First-principles data

Q: What does a dielectric-dependent hybrid+SOC give for the interface of β-Ga1.25Al0.75O3 with β-Al1.25In0.25Ga0.5O3, strained to β-Ga1.25Al0.75O3 (001)?
A: The ΔEc (β-Al1.25In0.25Ga0.5O3 relative to β-Ga1.25Al0.75O3) is -0.025 eV, the computed energy gap of β-Ga1.25Al0.75O3 is 5.937 eV and the computed energy gap of β-Al1.25In0.25Ga0.5O3 is 6.040 eV.

Q: What does HSE06+SOC give for the interface of AlP0.25As0.75 with Al0.875In0.125As, strained to In0.4375Al0.5625P (001)?
A: The ΔEc (Al0.875In0.125As relative to AlP0.25As0.75) is 0.148 eV, the ΔEv (AlP0.25As0.75 relative to Al0.875In0.125As) is -0.229 eV, the computed energy gap of AlP0.25As0.75 is 1.946 eV and the computed energy gap of Al0.875In0.125As is 1.864 eV.